Calculated properties

OH-terminated α-cristobalite SiO2(101), 4.9 single SiOH/nm², reaction O-Mn(iPr-amd)* + NH3 → O-Mn(NH2)* + HiPr-amd (co-reactant's ligand exchange; following O-H* + Mn(iPr-amd)2 → O-Mn(iPr-amd)* + HiPr-amd; the grafted Mn is bonded to one O and one OH of the surface; iPr-amd = N,N'-diisopropylacetamidinato), 1.63 nm² simulation cell / r2SCAN+rVV10 (remark: this method missed its lab check on barriers; a barrierless path may exist) / activation energy from the adsorbed state 0.90 eV / transition state energy with respect to the isolated reactants 0.03 eV / activation energy of the reverse reaction starting from the adsorbed products 0.03 eV